DFT results

When MgCdSeTe (space group I212121) is calculated with PET-OMAD-S (machine-learned potential), the G_H is 12.26 GPa, the Hill-averaged Young's modulus is 33.50 GPa, the Poisson's ratio (Voigt–Reuss–Hill average) is 0.366, the polycrystalline longitudinal sound velocity is 3.517 km s⁻¹, the transverse wave speed c_T in a polycrystalline solid is 1.615 km s⁻¹ and the Debye temperature derived from elastic moduli is 173.7 K.

We ran PET-OMat-S (machine-learned potential) on Lu2Zn2Al4SiGe (space group Amm2) and found that its G_H is 11.93 GPa, its Hill-averaged Young's modulus is 34.06 GPa, its Poisson's ratio (Voigt–Reuss–Hill average) is 0.427, its polycrystalline longitudinal sound velocity is 3.860 km s⁻¹, its transverse wave speed c_T in a polycrystalline solid is 1.375 km s⁻¹ and its Debye temperature derived from elastic moduli is 177.0 K.

We ran Stillinger-Weber (force field) on Hg2S5SeZn4 (space group R3m) and found that its G_H is 28.21 GPa, its Hill-averaged Young's modulus is 76.05 GPa, its C11 is 125.3 GPa, its C12 is 63.73 GPa, its C13 is 61.07 GPa and its C33 is 128.1 GPa.

We ran PET-OMAD-S (machine-learned potential) on Cu3PSe4 (space group P-43m) and found that its G_H is 27.81 GPa, its Hill-averaged Young's modulus is 74.03 GPa, its C11 is 95.92 GPa, its C12 is 61.56 GPa, its C44 is 38.40 GPa and its Poisson's ratio (Voigt–Reuss–Hill average) is 0.331.

We ran PBEsol+D3(BJ) on Cd4SSeTe2 (space group P3m1) and found that its G_H is 11.84 GPa, its Hill-averaged Young's modulus is 33.22 GPa, its C11 is 72.37 GPa, its C12 is 50.69 GPa and its C13 is 45.36 GPa.

When N2TaTi3 (space group Imm2) is calculated with PET-OMat-S (machine-learned potential), the G_H is 83.34 GPa, the Hill-averaged Young's modulus is 217.3 GPa, the Poisson's ratio (Voigt–Reuss–Hill average) is 0.304, the polycrystalline longitudinal sound velocity is 6.277 km s⁻¹, the transverse wave speed c_T in a polycrystalline solid is 3.332 km s⁻¹ and the Debye temperature derived from elastic moduli is 471.5 K.

We ran MACE-MPA-0 (machine-learned potential) on Ge3PTa4 (space group C2) and found that its G_H is 79.08 GPa, its Hill-averaged Young's modulus is 204.1 GPa, its maximum zone-centre phonon frequency ω_max of the modelled cell is 272.9 1/cm, its Poisson's ratio (Voigt–Reuss–Hill average) is 0.291, its polycrystalline longitudinal sound velocity is 4.755 km s⁻¹ and its transverse wave speed c_T in a polycrystalline solid is 2.583 km s⁻¹.

When BaBeHSb (space group P3m1) is calculated with PET-OMat-S (machine-learned potential), the G_H is 34.41 GPa, the Hill-averaged Young's modulus is 82.24 GPa, the C11 is 98.61 GPa, the C12 is 21.79 GPa, the C13 is 22.80 GPa and the C33 is 75.01 GPa.

When Se5Sn4Sr (space group Immm) is calculated with DFT-PBEsol, the G_H is 25.35 GPa, the Hill-averaged Young's modulus is 65.60 GPa, the Poisson's ratio (Voigt–Reuss–Hill average) is 0.294, the polycrystalline longitudinal sound velocity is 3.856 km s⁻¹, the transverse wave speed c_T in a polycrystalline solid is 2.083 km s⁻¹ and the Debye temperature derived from elastic moduli is 230.1 K.

When As3Cd3S2Sc3Se (space group Cm) is calculated with SevenNet-l3i5 (machine-learned potential), the G_H is 9.65 GPa, the Hill-averaged Young's modulus is 27.14 GPa, the maximum zone-centre phonon frequency ω_max of the modelled cell is 283.0 1/cm, the enthalpy of mixing ΔH_mix from the R3m end members CdScAsS and CdScAsSe is 0.113 meV per atom, the Poisson's ratio (Voigt–Reuss–Hill average) is 0.406 and the polycrystalline longitudinal sound velocity is 3.856 km s⁻¹.

We ran DFT-PBEsol on cubic perovskite cesium calcium chloride (space group Pm-3m) and found that its G_H is 14.87 GPa, its Hill-averaged Young's modulus is 37.78 GPa, its C11 is 61.28 GPa, its C12 is 10.50 GPa and its C44 is 10.24 GPa.

We ran PET-MAD-S 1.6 (machine-learned potential) on Al2Na2PoTe3 (space group Fmm2) and found that its G_H is 8.44 GPa, its Hill-averaged Young's modulus is 22.74 GPa, its maximum zone-centre phonon frequency ω_max of the modelled cell is 346.0 1/cm, its enthalpy of mixing ΔH_mix from the I4/mcm end members NaAlPo2 and NaAlTe2 is 3.863 meV per atom, its Poisson's ratio (Voigt–Reuss–Hill average) is 0.347 and its polycrystalline longitudinal sound velocity is 2.741 km s⁻¹.

When CN2O3Y6 (space group C2/m) is calculated with SevenNet-0 (machine-learned potential), the G_H is 71.78 GPa, the Hill-averaged Young's modulus is 186.8 GPa, the maximum zone-centre phonon frequency ω_max of the modelled cell is 471.5 1/cm, the enthalpy of mixing ΔH_mix from the R-3m end members Y2NO and Y2CO is -42.98 meV per atom, the Poisson's ratio (Voigt–Reuss–Hill average) is 0.301 and the polycrystalline longitudinal sound velocity is 6.577 km s⁻¹.

When MgPt2Sn (space group I4/mmm) is calculated with MACE-MPA-0 (machine-learned potential) (remark: doubtful: it relaxed to a cell whose proportions differ from the given one's by over 8%), the G_H is 27.19 GPa, the Hill-averaged Young's modulus is 75.90 GPa, the C11 is 164.1 GPa, the C12 is 90.63 GPa, the C13 is 97.26 GPa and the C33 is 204.0 GPa.

When ordered In0.2Ga0.8As0.8Sb0.2 (space group Imm2) is calculated with DFT-PBEsol, the G_H is 35.43 GPa, the Hill-averaged Young's modulus is 89.18 GPa, the Poisson's ratio (Voigt–Reuss–Hill average) is 0.259, the empirically predicted hardness H_V is 5.350 GPa, the polycrystalline longitudinal sound velocity is 4.471 km s⁻¹ and the transverse wave speed c_T in a polycrystalline solid is 2.552 km s⁻¹.

When LaAgO (space group P4/nmm) is calculated with HISS, the G_H is 25.68 GPa, the Hill-averaged Young's modulus is 67.26 GPa, the C11 is 115.0 GPa, the C12 is 39.91 GPa, the C13 is 36.18 GPa and the C33 is 83.21 GPa.